When the first transition state in the aqueous oxidation of the Si-C bond of Si(OH)3-CH2SiH3 (a cluster model of SiC or SiCO) by H2SO5 (3 further explicit waters, etchant at 1 mol/L, its parts already together, multistep oxidation; at this point: Si-O forms and 2 H transfers) is calculated with ωB97M-V/SMD//B3LYP-D4, the Si-C WBO (bond to leaving group) is 0.80, the charge of the central Si in Knizia's intrinsic atomic orbital scheme is 1.81 e, the q$_{IAO}$(leaving C) is -1.12 e and the WBI(Si–O, forming) is 0.18.
We ran ωB97M-V/SMD//B3LYP-D4 on the intermediate in the aqueous cleavage of the Si-C bond of Si(OH)3-CH2SiH3 (a cluster model of SiC or SiCO) by OH⁻ (3 further explicit waters, etchant at 1 mol/L, associative path; at this point: adduct) and found that its Si-C WBO (bond to leaving group) is 0.72, its charge of the central Si in Knizia's intrinsic atomic orbital scheme is 1.77 e and its q$_{IAO}$(leaving C) is -1.11 e.
We ran ωB97M-V/SMD//B3LYP-D4 on the second intermediate in the aqueous cleavage of the Si-C bond of Si(OH)F2-CH2SiH3 (a cluster model of SiC or SiCO) by HF2⁻ (3 further explicit waters, etchant at 1 mol/L, associative path; at this point: adduct) and found that its Si-C WBO (bond to leaving group) is 0.76, its charge of the central Si in Knizia's intrinsic atomic orbital scheme is 1.94 e and its q$_{IAO}$(leaving C) is -1.14 e.
We ran ωB97M-V/SMD//B3LYP-D4 on aqueous Si(OH)2-CH2 in the ring Si(OH)2CH2(SiH2CH2)2 (before any attack on the bond shown by the dash) and found that its Si-C WBO (bond to leaving group) is 0.81, its charge of the central Si in Knizia's intrinsic atomic orbital scheme is 1.73 e, its q$_{IAO}$(leaving C) is -1.12 e, its energy of the highest occupied molecular orbital is -10.060 eV and its LUMO eigenvalue (state may have diffuse character) is 0.828 eV.
When the second intermediate in the aqueous cleavage of the Si-C bond of SiF3-CH3 (a cluster model of a low-k organosilicate) by OH⁻ (4 further explicit waters, etchant at 1 mol/L, associative path; at this point: adduct) is calculated with ωB97M-V/SMD//B3LYP-D4, the Si-C WBO (bond to leaving group) is 0.72, the charge of the central Si in Knizia's intrinsic atomic orbital scheme is 1.86 e and the q$_{IAO}$(leaving C) is -0.92 e.
When the first transition state in the aqueous oxidation of the Si-C bond of Si(OH)3-CH3 (a cluster model of a low-k organosilicate) by H2SO5 (3 further explicit waters, etchant at 1 mol/L, its parts already together, multistep oxidation; at this point: Si-O forms and 2 H transfers) is calculated with ωB97M-V/SMD//B3LYP-D4, the Si-C WBO (bond to leaving group) is 0.81, the charge of the central Si in Knizia's intrinsic atomic orbital scheme is 1.78 e, the q$_{IAO}$(leaving C) is -0.92 e and the WBI(Si–O, forming) is 0.32.
When the second intermediate in the aqueous cleavage of the Si-C bond of SiF3-CH3 (a cluster model of a low-k organosilicate) by F⁻ (1 further explicit water, etchant at 1 mol/L, associative path; at this point: adduct) is calculated with ωB97M-V/SMD//B3LYP-D4, the Si-C WBO (bond to leaving group) is 0.73, the charge of the central Si in Knizia's intrinsic atomic orbital scheme is 1.92 e, the q$_{IAO}$(leaving C) is -0.93 e and the Si-O Wiberg bond order (new bond) is 0.19.
We ran ωB97M-V/SMD//B3LYP-D4 on the intermediate in the aqueous cleavage of the Si-C bond of Si(OH)3-CH2SiH3 (a cluster model of SiC or SiCO) by acid hydrolysis with H3O⁺ (4 further explicit waters, etchant at 1 mol/L, direct path with no adduct; at this point: with the bond whole) and found that its Si-C WBO (bond to leaving group) is 0.29, its charge of the central Si in Knizia's intrinsic atomic orbital scheme is 1.95 e and its q$_{IAO}$(leaving C) is -1.00 e.
We ran ωB97M-V/SMD//B3LYP-D4 on the second transition state in the aqueous cleavage of the Si-C bond of Si(OH)3-CH2SiH3 (a cluster model of SiC or SiCO) by OH⁻ (6 further explicit waters, etchant at 1 mol/L, associative path; at this point: Si-C breaks and H transfer) and found that its Si-C WBO (bond to leaving group) is 0.17, its charge of the central Si in Knizia's intrinsic atomic orbital scheme is 1.89 e and its q$_{IAO}$(leaving C) is -1.24 e.
We ran ωB97M-V/SMD//B3LYP-D4 on the second transition state in the aqueous cleavage of the Si-C bond of Si(OH)3-C≡CH (a cluster model of a low-k film, as made or after a plasma) by acid hydrolysis with H3O⁺ (3 further explicit waters, etchant at 1 mol/L, associative path; at this point: Si-C breaks and 3 H transfers) and found that its Si-C WBO (bond to leaving group) is 0.37, its charge of the central Si in Knizia's intrinsic atomic orbital scheme is 1.85 e and its q$_{IAO}$(leaving C) is -0.50 e.
We ran ωB97M-V/SMD//B3LYP-D4 on the second transition state in the aqueous cleavage of the Si-C bond of SiF3-CH3 (a cluster model of a low-k organosilicate) by OH⁻ (6 further explicit waters, etchant at 1 mol/L, associative path; at this point: Si-O forms, Si-C breaks and H transfer) and found that its Si-C WBO (bond to leaving group) is 0.37, its charge of the central Si in Knizia's intrinsic atomic orbital scheme is 1.93 e, its q$_{IAO}$(leaving C) is -0.91 e and its WBI(Si–O, forming) is 0.40.
When the intermediate in the aqueous oxidation of the Si-C bond of Si(OH)3-CH3 (a cluster model of a low-k organosilicate) by HO2⁻ (3 further explicit waters, etchant at 1 mol/L, multistep oxidation; at this point: adduct) is calculated with ωB97M-V/SMD//B3LYP-D4, the Si-C WBO (bond to leaving group) is 0.74, the charge of the central Si in Knizia's intrinsic atomic orbital scheme is 1.77 e and the q$_{IAO}$(leaving C) is -0.92 e.
We ran ωB97M-V/SMD//B3LYP-D4 on the first transition state in the aqueous cleavage of the Si-C bond of SiF-CH2 at a corner of the cage Si4(CH2)6, whose other corners bear H (a cluster model of SiC) by F⁻ (3 further explicit waters, etchant at 1 mol/L, associative path; at this point: Si-F forms) and found that its Si-C WBO (bond to leaving group) is 0.80, its charge of the central Si in Knizia's intrinsic atomic orbital scheme is 1.60 e, its q$_{IAO}$(leaving C) is -1.08 e and its WBI(Si–F, forming) is 0.25.
We ran ωB97M-V/SMD//B3LYP-D4 on the first transition state in the aqueous cleavage of the Si-C bond of SiF3-CH(SiH3)2 (a cluster model of SiC or SiCO) by acid hydrolysis with H3O⁺ (3 further explicit waters, etchant at 1 mol/L, associative path; at this point: Si-O forms and 2 H transfers) and found that its Si-C WBO (bond to leaving group) is 0.75, its charge of the central Si in Knizia's intrinsic atomic orbital scheme is 1.92 e, its q$_{IAO}$(leaving C) is -1.30 e and its WBI(Si–O, forming) is 0.41.